Formula  Case  Theory  Remark  Vacuum level difference between the polar faces (positive minus negative) [eV]
unsupported (101) nanosheet comprising 8 cationic layers of orthorhombic Pca21-HfO$_{2}$  polar c axis, +1.5% in-plane biaxial strain, unpassivated  PBEsol on r²SCAN+rVV10 geometries  not checked against measurements; it may have no barrier to the lower form; only metastable  -1.48
a free-standing (111) film of 2 cation layers cut from polar orthorhombic (Pca21) Hf0.5Zr0.5O2  polar axis c, Hf and Zr in alternate planes, with 4 H2O taken up on each face and 1 × (H⁺ taken off on the positive face and H⁺ added on the negative face) per 45 Å² cell  r²SCAN on r²SCAN+rVV10 geometries  not checked against measurements; some molecules are loosely bound and turn easily; sensitive to the arrangement of H  0.77